| crystal | space group | functional | ε1 at 633 nm | ε2 at 633 nm |
|---|---|---|---|---|
| P4 Ta5 | #87 | r2SCAN | 2.9 | 18 |
| Co1 Pd1 Sc2 | #225 | r2SCAN | -4.2 | 13 |